Simulation summary

| crystal | space group | case | functional | remark | result |
|---|---|---|---|---|---|
| hexagonal silicon carbide | P63mc | aluminum interstitial at the 30-degree C-core basal-plane Shockley partial, 4H polytype, Burgers vector 1/3⟨1-100⟩, line along ⟨11-20⟩, glide plane (0001), core structure: glide set, with its core atoms paired along the line, one defect per 12.3 Å of line | HSE06 on r2SCAN geometries | the same calculation in r2SCAN missed its lab check in Si | defect–dislocation binding energy at midgap EF, q = +1 at the core and q = +3 in the bulk, positive for attraction 4.36 eV; segregation energy to the dislocation for charge state +1, sign chosen so that positive means attraction 5.57 eV |
| hexagonal zinc oxide | P63mc | Sn_Zn at the perfect basal screw dislocation, Burgers vector 1/3⟨11-20⟩, line along ⟨11-20⟩, core structure: shuffle set, in the middle of a six-membered ring, one defect per 12.9 Å of line | r²SCAN | this method missed its lab check in Si; the core shifts or is rebuilt, so it depends on the defects' spacing | segregation energy to the dislocation for charge state +2, sign chosen so that positive means attraction 0.42 eV |
| Si | Fd-3m | interstitial Pd at the 30° Shockley partial, Burgers vector 1/6⟨112⟩, line along ⟨110⟩, glide plane (111), core structure: glide set, with its core atoms paired along the line, one defect per 15.4 Å of line | dielectric-dependent r2SCAN hybrid on r2SCAN geometries | the same calculation in r2SCAN missed its lab check | segregation energy to the dislocation for charge state 0, sign chosen so that positive means attraction 0.81 eV |
| cubic gallium arsenide | F-43m | nickel interstitial at the Ga-core Lomer edge dislocation, Burgers vector 1/2⟨110⟩, line along ⟨110⟩, glide plane (001), core structure: 5/7 ring, one defect per 16.0 Å of line | r²SCAN | this method missed its lab check in Si; may be much too strong, as the cell's other dislocations add to the shear; the clean dislocation would itself be charged; includes the potential of a charged line, which depends on the cell; the crystal between the cell's cores is strongly sheared | binding energy of the defect to the dislocation, positive for attraction, Fermi level 47% of the way from VBM to CBM, charge state +1 at the core vs 0 in the bulk 0.52 eV |
| W | Im-3m | Rh on W's site at the 1/2⟨111⟩ 71° mixed dislocation, Burgers vector 1/2⟨111⟩, line along ⟨111⟩, glide plane (110), one defect per 8.2 Å of line | r2SCAN on PBEsol geometries | this method missed its lab check | segregation energy to the dislocation, sign chosen so that positive means attraction 1.30 eV |
| cubic germanium | Fd-3m | substitutional W on the Ge site at the 90° Shockley partial dislocation, Burgers vector 1/6⟨112⟩, line along ⟨110⟩, glide plane (111), core structure: glide set, with the double-period reconstruction, one defect per 16.1 Å of line | HSE06 on r2SCAN geometries | the same calculation in r2SCAN missed its lab check in Si; an electronic state is unsure | defect–dislocation binding energy at EF = EV + 0.04 eV, positive for attraction 0.75 eV; defect–dislocation binding energy at EF = EV + 0.61 eV, positive for attraction 1.40 eV |
| cubic gallium antimonide | F-43m | Zn_i at the 90° Sb-core Shockley partial, Burgers vector 1/6⟨112⟩, line along ⟨110⟩, glide plane (111), core structure: glide set, with the double-period reconstruction, one defect per 17.3 Å of line | HSE06 on r2SCAN geometries | the same calculation in r2SCAN missed its lab check in Si; the core shifts or is rebuilt, so it depends on the defects' spacing; includes the potential of a charged line, which depends on the cell; an electronic state is unsure | defect–dislocation binding energy at EF = EV + 0.1 eV, positive for attraction 0.65 eV; defect–dislocation binding energy at EF = EV + 0.58 eV, positive for attraction 1.45 eV |
| GaN | P63mc | P on N's site at the perfect basal screw dislocation, Burgers vector 1/3⟨11-20⟩, line along ⟨11-20⟩, core structure: shuffle set, in the middle of a six-membered ring, one defect per 12.7 Å of line | dielectric-dependent r2SCAN hybrid on r2SCAN geometries | the same calculation in r2SCAN missed its lab check in Si | segregation energy to the dislocation for charge state 0, sign chosen so that positive means attraction 1.09 eV |
| cubic aluminum arsenide | F-43m | substitutional Be on the Al site at the Al core of the undissociated 60° dislocation, Burgers vector 1/2⟨110⟩, line along ⟨110⟩, glide plane (111), core structure: glide set, with a 5/7 ring and a single period, one defect per 16.1 Å of line | r²SCAN | this method missed its lab check in Si; includes the potential of a charged line, which depends on the cell | defect–dislocation binding energy at EF = EV + 0.4 eV, positive for attraction 0.93 eV; defect–dislocation binding energy at EF = EV + 1.21 eV, positive for attraction 0.51 eV |
| cubic indium phosphide | F-43m | substitutional Be on the In site at the In core of the undissociated 60° dislocation, Burgers vector 1/2⟨110⟩, line along ⟨110⟩, glide plane (111), core structure: glide set, with a 5/7 ring and a single period, one defect per 16.7 Å of line | r²SCAN | this method missed its lab check in Si; includes the potential of a charged line, which depends on the cell | segregation energy to the dislocation for charge state -1, sign chosen so that positive means attraction 0.50 eV |
| cubic tantalum | Im-3m | O occupying an interstitial site at a ⟨100⟩ dislocation of edge character, ⟨100⟩(011) slip system, dislocation line along ⟨011⟩, one defect every 9.3 Å along the dislocation | GGA-PBEsol | the same calculation in r2SCAN missed its lab check | segregation energy to the dislocation, sign chosen so that positive means attraction 0.80 eV |